Ru(EtCp)2 adsorbed on θ-TaN(0001), with a full layer of NH in the places of the next N (associative (non-dissociative) adsorption at 1.12 nm⁻²) was studied in r2SCAN+rVV10 (remark: an idealized termination), where its nearest nonbonded approach of adsorbate H to surface Ta equals 3.21 Å, its maximum change in Ru–C bond length upon adsorption equals 0.012 Å and its largest adsorption-induced change in C-C bond length equals 0.010 Å.